Calculated properties

At the r2SCAN+rVV10 level, the ligand transfer F* + BCl3 → Cl* + BFCl2, which hands Cl to a top Zr atom (originally bonded to 5 F and 3 O; already with 1 Cl in place of as many F) on fluorinated monoclinic ZrO2(-111), with 18.0 F per nm² (1.33 nm² cell) (remark: the starting surface has a lower form; the surface is metastable, as it has a lower form) shows a r(Cl-Zr) at the TS, bond formed of 2.59 Å, a r(B-F) at the TS, bond formed of 1.46 Å, an interatomic B-Cl distance in the activated complex (bond cleaved by the reaction) of 2.04 Å and a lower bound on the imaginary-mode wavenumber of the transition state of 52 cm-1.